Calculated properties

Au₃CuGa₂ in Pmmn, orthorhombic was studied in r2SCAN-L (remark: doubtful: it includes the strain energy of another functional's geometry), where its formation energy equals -0.08 eV per atom.
Y₆Bi₃TeSe₂ in C2/m, monoclinic was studied in r2SCAN meta-GGA, where its formation energy equals -1.49 eV per atom.
Within HSE06 hybrid DFT, BaScAu in P4/nmm, tetragonal (remark: doubtful: it includes the strain energy of another functional's geometry) is found to have a formation energy of -0.48 eV per atom.
Within HSE06 hybrid DFT, Sr2ZnNBi in P21/m is found to have a formation energy of -0.71 eV per atom.
Sc₃Ag₂RhGe₃ in Amm2, orthorhombic was studied in r2SCAN+SOC, where its formation energy equals -0.74 eV per atom.
Within r2SCAN meta-GGA, ZnSbTe₂Cl in C2/m, monoclinic is found to have a formation energy of -0.44 eV per atom.
Pd₇Cu₄In in P-1, triclinic was studied in WC (remark: doubtful: it includes the strain energy of another functional's geometry), where its formation energy equals -0.16 eV per atom.
Au₄In₄Sn₃Bi in Pm, monoclinic was studied in PET-MAD-S 1.6 (machine-learned potential), where its formation energy equals -0.14 eV per atom.